compound & space group & theory & per-atom electron population of the occupied O(2p) states & centroid of the occupied O 2p PDOS (E$_{VBM}$ = 0) [eV] \\
\hline
MnNiIO$_{6}$ & C2/c & r2SCAN+U & 5.0 & -3.65 \\